Q: What does DFT-r2SCAN give for a Ga atom (bonded to 4 O; 3.87 Å from the defect) at interstitial H (charge -1; as H on metal; nearest metals Zn at 1.7 Å, Ga at 1.7 Å, Zn at 2.5 Å, Zn at 2.9 Å and Zn at 3.1 Å) in amorphous oxide with a metal composition of In:Ga:Zn = 1:3:6 (remark: not checked against measurements; a learned potential made the glass; usually not the lowest form at this charge; without the cell's charged background, about 0.2 eV higher per unit of positive charge; with the core hole its sign may differ)?
A: The initial-state Ga 1s binding energy relative to the average for gallium in the defect-free film is 0.09 eV and the defect-induced initial-state shift in the Ga 1s binding energy of the same atom is 0.07 eV.

Q: What does DD-PBE0 on HSE06 geometries give for C on N's site next to Mg on Al's site in wurtzite AlN [P63mc] (charge -1, spin 1/2, about C3v symmetry)?
A: The integrated spin density summed over all Al sites is 0.05 electrons, the integrated spin density summed over all C sites is 0.67 electrons, the integrated spin density summed over all Mg sites is 0.08 electrons and the integrated spin density summed over all N sites is 0.19 electrons.

Task: estimate the LC-ωPBE-D3(BJ)/SMD//B3LYP-D4 result for the cleavage of the Sc–O bond by HF in water for the ScF2(H2O)-OSc(OH)2(H2O) cluster model of Sc2O3 (3 further explicit waters, etchant at 1 mol/L, a path on which the metal first binds the new group) (remark: this method missed its lab check; the metal has fewer neighbors than in many solids, so may react far more easily than its film; the metal may hold too few waters; ωB97M-V's barriers on metals are below measured ones; forms with a further bridge, which can be much lower, were left out).
Answer: activation free energy at 25 °C (largest rise from the reactants or any earlier minimum) 42.3 kJ/mol and common logarithm of the transition-state theory (TST) rate per bond per second in 1 molar etchant at 25 °C 5.4

Q: What does RPBE give for Co substituting for Al at the Σ5 (210)[001] symmetric tilt grain boundary in RuAl with the CsCl structure (one solute atom per 1.19 nm²) (remark: not checked against measurements)?
A: The energy of the solute at its most stable segregation site minus that on a substitutional site in bulk RuAl is -0.25 eV.

Task: estimate the LAK on r2SCAN geometries result for an O atom (bonded to 3 Ga; 2.93 Å from the defect) at an O vacancy (charge +2; the missing O was bonded to 3 Ga; nearest metals Ga at 2.4 Å, Ga at 2.8 Å, Ga at 2.9 Å, Ga at 3.2 Å and Ga at 3.3 Å) in amorphous oxide with a metal composition of In:Ga:Zn = 1:4:1 (remark: such values missed their lab check; a learned potential made the glass; includes a lasting rearrangement of the glass).
Answer: electric quadrupole coupling constant C_Q of the O-17 nucleus 4.52 MHz

Task: estimate the ωB97M-V/C-PCM//B3LYP-D4 result for the aqueous SiF3-NHCH3 + HF2⁻ reaction (Si–N cleavage, SiCN cluster model) (3 further explicit waters, etchant at 1 mol/L, associative path) (remark: this method missed its lab check; the change with temperature is unreliable; ωB97M-V's Si-N barriers are far below those from measured etch rates).
Answer: common logarithm of the transition-state theory (TST) rate per bond per second in 1 molar etchant at 80 °C 5.2

Task: estimate the r2SCAN with semicore states result for a Zn atom (bonded to 4 O at 1.93 to 1.98 Å) (the lower in coupling of 2 such) in amorphous In-Ga-Zn oxide (In:Ga:Zn = 1:2:1) (defect-free, quenched sample 7) (remark: such values missed their lab check; a learned potential made the glass).
Answer: zinc-67 quadrupolar coupling C_Q -14.3 MHz

Task: estimate the r2SCAN with half a core hole result for an O atom (neighbours Ga at 1.81 Å (which has 4 O), Zn at 1.90 Å (4 O), Zn at 1.95 Å (4 O)) in reduced-density amorphous InGaZnO4 (ρ = 5.24 g cm⁻³) (defect-free, quenched sample 6, 1 eV broadening, energy scale calibrated to ZnO's measured peak) (remark: such values missed their lab check; a learned potential made the glass).
Answer: O K-edge absorption onset at a cross section of 0.25 Mb 532.30 eV, O K-edge XAS centroid (528–548 eV) 539.16 eV, energy of the 1st of 3 peaks in the oxygen K-edge X-ray absorption spectrum 535.7 eV, energy of the 2nd of 3 maxima in the oxygen K-edge X-ray absorption spectrum 539.7 eV and oxygen K-edge NEXAFS peak position (3rd peak out of 3) 542.1 eV

Task: estimate the DFT-r2SCAN result for an SnS-type monolayer of SiGeSe2 (Si and Se above, Ge and Se below) (relaxed from a polar start) (remark: not checked against measurements; another form is lower than the polar one).
Answer: calculated band gap E_g 1.7 eV

Q: What does DFT-HSE06 give for Ir on Ga's site in β-Ga2O3 [C2/m] (charge +2, spin 1, on the Ga site with 6 O at a mean 2.00 Å, about Cs symmetry, nucleus: Ir with 6 O at 1.91 to 2.01 Å, part of the defect and with the most spin)?
A: The integrated spin magnetization in the atom's Voronoi volume is 1.202 electrons, the N_s↑ − N_s↓ in the atom's PAW sphere is 0.070 electrons, the p-orbital spin population in the atom's PAW sphere is 0.007 electrons and the atomic d spin population ρ_d (PAW sphere) is 1.218 electrons.

Q: What does HSE06 on r2SCAN geometries give for an O atom (bonded to 2 Ga and 1 Zn; 2.37 Å from the defect) at interstitial H (charge -1; as H on metal; nearest metals Ga at 1.6 Å, Zn at 1.8 Å, Ga at 3.1 Å, In at 3.2 Å and Ga at 3.3 Å) in amorphous oxide with a metal composition of In:Ga:Zn = 1:3:2 (remark: such values missed their lab check; a learned potential made the glass; usually not the lowest form at this charge)?
A: The electric quadrupole coupling constant C_Q of the O-17 nucleus is 5.60 MHz.

Q: What does DFT-HSE06 give for interstitial N in ZrSiO4 [I41/amd] (remark: a lower state may be missing; this method missed its lab check on levels)?
A: The zero-phonon energy for electron capture at a centre of charge 0 is 3.49 eV, the d_FC (electron capture, initial charge state 0) is 1.68 eV, the average phonon energy ⟨ħω⟩ for electron trapping at a defect of charge 0 is 77 meV, the lower limit on the Huang–Rhys factor for electron capture by a center of charge 0 is 21.7, the classical nonradiative multiphonon (NMP) barrier for electron capture in charge state 0 is 0.49 eV and the PL peak position for radiative electron capture by the 0 charge state is 1.81 eV.

Task: estimate the HSE06 on r2SCAN+rVV10 geometries result for polar orthorhombic Hf0.5Zr0.5O2 (S.G. 29, Pca21), 3.12% O site vacancies, uncompensated ((111) film at 0% biaxial strain, one quasi-random Hf16Zr16O62 cell, uniform polarization reversal through the tetragonal structure).
Answer: calculated band gap E_g (at the transition state) 2.0 eV

Q: What does rev-vdW-DF2//r2SCAN+rVV10 give for NF3 adsorbate on a hydroxylated monoclinic HfO2(001) surface with a bridging OH coverage of 7.6 per nm² (coverage 0.95 per nm², reacted: split into NO (with O from the surface, on O) and 3 × F (on Hf), 3 F-N bonds opened) (remark: not checked against measurements; other products may be lower)?
A: The E_ads for reactive adsorption from the gas phase (negative if exothermic) is -5.31 eV.

Q: What does r2SCAN molecular dynamics give for the Ga PKA in GaN [P6_3mc, #186] (wurtzite structure, bonded to 4 N, 192-atom cell at 0 K, kicked along [-0.52 1 -0.48 0.13], 41° from pointing at a bonded neighbour, on a line that passes 0.5 Å from the Ga atom 3.2 Å ahead)?
A: The maximum displacement of the primary knock-on atom after a recoil of 11.9 eV is 1.70 Å, the maximum displacement of the primary knock-on atom after a recoil of 14.3 eV is 1.85 Å, the maximum displacement of the primary knock-on atom after a recoil of 17.2 eV is 2.00 Å, the maximum displacement of the primary knock-on atom after a recoil of 20.6 eV is 2.15 Å, the maximum displacement of the primary knock-on atom after a recoil of 24.8 eV is 2.33 Å and the maximum displacement of the primary knock-on atom after a recoil of 29.7 eV is 2.51 Å.

Task: estimate the PBEsol on HSE06 geometries result for a ruthenium dopant on a zirconium site in monoclinic ZrO2 (charge 0, spin 1, about C1 symmetry, nucleus: Ru with 6 O at 1.89 to 2.17 Å, part of the defect and with the most spin).
Answer: integrated spin magnetization in the atom's Voronoi volume 1.430 electrons